TiTaRu$_6$ (#123), Ni-on-Ru substitution ($\mathrm{Ni_{Ru}}$) (next to 8 Ru and 4 Ti), 1 in 24 | DFT-HSE06 | substitution energy E$_{sub}$ 0.15 eV
L12 VPd$_3$, In-on-vanadium substitution ($\mathrm{In_{V}}$), 1 in 8 | DFT-r2SCAN (remark: doubtful) | substitution energy E$_{sub}$ -0.93 eV
Mg$_2$CdHgTe$_4$ (#82), P-on-Te substitution ($\mathrm{P_{Te}}$), 1 in 16 | r²SCAN+D3(BJ) (remark: doubtful: it includes the strain energy of another functional's geometry) | substitution energy E$_{sub}$ 1.82 eV
Mg$_3$CdSn$_2$O$_8$ (#12), Sb-on-Sn substitution ($\mathrm{Sb_{Sn}}$), 1 in 4 | r²SCAN+D3(BJ) (remark: doubtful: it includes the strain energy of another functional's geometry) | substitution energy E$_{sub}$ 2.18 eV
tetragonal AgInS$_2$, Ta-on-In substitution ($\mathrm{Ta_{In}}$), 1 in 8 | DFT-PBEsol | substitution energy E$_{sub}$ 0.92 eV
Sr$_2$Mn$_2$OSe$_2$F$_2$ (#139), Bi-on-Se substitution ($\mathrm{Bi_{Se}}$), 1 in 8 | DFT-PBEsol | substitution energy E$_{sub}$ 2.45 eV
CdHg2Se2Te (Cm), Sb substituting for Te, 1 in 6 | PET-OMat-S (machine-learned potential) | substitution energy E$_{sub}$ 1.09 eV
C11b MoGe$_2$, Sr-on-Mo substitution ($\mathrm{Sr_{Mo}}$), 1 in 9 | DFT-PBEsol | substitution energy E$_{sub}$ 3.00 eV
chalcopyrite ZnGeAs$_2$ (#122), Re-on-Zn substitution ($\mathrm{Re_{Zn}}$), 1 in 8 | PET-OMat-S (machine-learned potential) | substitution energy E$_{sub}$ 2.66 eV
Pt$_2$Al$_3$ (#164), vanadium-on-Al substitution (11-fold site), 1 in 27 | DFT-HSE06 | substitution energy E$_{sub}$ 1.16 eV
YAgAl (#157), Pb-on-Ag substitution ($\mathrm{Pb_{Ag}}$) (next to 6 Al and 3 Y), 1 in 9 | optB86b-vdW (remark: doubtful: it includes the strain energy of another functional's geometry) | substitution energy E$_{sub}$ 0.84 eV
MgAg2TiS4 (I-4), Br substituting for S, 1 in 16 | DFT-PBEsol | substitution energy E$_{sub}$ 0.51 eV
fluorite-type PtAl2 (Fm-3m, no. 225), bismuth-for-aluminum substitution, substituted fraction x = 1/16 | DFT-r2SCAN | substitution energy E$_{sub}$ 2.01 eV
Hf2Pd9Sn (P4/mmm), Au substituting for Pd (site 1 of 4), 1 in 18 | AM05 (remark: doubtful: it includes the strain energy of another functional's geometry) | substitution energy E$_{sub}$ 0.80 eV
BaPtSnGe$_2$ (#107), Pd-on-Pt substitution ($\mathrm{Pd_{Pt}}$), 1 in 5 | vdW-DF3-opt2 (remark: doubtful: it includes the strain energy of another functional's geometry) | substitution energy E$_{sub}$ 0.26 eV
cinnabar-type CdTe, Rh-on-Cd substitution ($\mathrm{Rh_{Cd}}$), 1 in 12 | MACE-MPA-0 (machine-learned potential) | substitution energy E$_{sub}$ 1.58 eV
V3S4 (P63/m), I substituting for S (4-fold site), 1 in 16 | DFT-HSE06 (remark: doubtful: the cell isn't fully relaxed) | substitution energy E$_{sub}$ 1.44 eV
RhPtCu$_6$ (#123), Pd-on-Rh substitution ($\mathrm{Pd_{Rh}}$), 1 in 4 | DFT-r2SCAN | substitution energy E$_{sub}$ -0.56 eV
Li2PdTeO6 (R3), As substituting for Te, 1 in 4 | DFT (LDA) (remark: doubtful: it includes the strain energy of another functional's geometry) | substitution energy E$_{sub}$ 0.46 eV
Pt$_2$Ni$_{12}$Ge$_7$ (#174), Si-on-Ge substitution ($\mathrm{Si_{Ge}}$) (site 1 of 3), 1 in 14 | PET-OMAD-S (machine-learned potential) | substitution energy E$_{sub}$ -0.67 eV
BaAg$_3$In$_4$ (#123), Rb-on-Ba substitution ($\mathrm{Rb_{Ba}}$), 1 in 4 | MACE-MPA-0 (machine-learned potential) | substitution energy E$_{sub}$ 1.39 eV
In$_3$Ga$_2$As$_2$Sb$_3$ (#160), Te-on-As substitution ($\mathrm{Te_{As}}$) (next to 4 In), 1 in 8 | DFT-HSE06 (remark: doubtful) | substitution energy E$_{sub}$ 0.45 eV
ZrRuP (P31m), Sb substituting for P (next to 3 Ru and 6 Zr), 1 in 9 | DFT-PBEsol | substitution energy E$_{sub}$ 2.27 eV
La2TiIr4Ge3 (C222), Co substituting for Ir (site 1 of 3), 1 in 12 | MACE-MPA-0 (machine-learned potential) | substitution energy E$_{sub}$ 0.66 eV